DFT results

| formula | symmetry | functional | remark | highest zone-center phonon frequency [cm⁻¹] |
|---|---|---|---|---|
| LaAlSe3 | No. 194 | SevenNet-l3i5 (machine-learned potential) | without LO-TO splitting | 357 |